Computed values

Crystal  Symmetry  Theory  Remark  Energy of formation [eV per atom]
AlInAg$_{2}$S$_{2}$Se$_{2}$  P1  DFT (LDA)  doubtful: it includes the strain energy of another functional's geometry  -0.5